First-principles data

r²SCAN gives polar orthorhombic (Pca21) Hf$_{0.5}$Zr$_{0.5}$O$_{2}$ with Ca on 3.12% of the cation sites and compensating vacancies on 1.56% of the O sites ((111) film at +2% biaxial strain, one quasi-random Zr16Hf15CaO63 cell, single domain, axis 1 the long one and 3 along the polarization as counted from fluorite) (remark: not checked against measurements) a stress-form piezoelectric constant (e33) of -1.18 C/m², a stress-form piezoelectric constant (e31) of -2.39 C/m², a stress-form piezoelectric constant (e32) of -1.81 C/m², a stress-form piezoelectric constant (e15) of -0.41 C/m² and a stress-form piezoelectric constant (e24) of 0.67 C/m².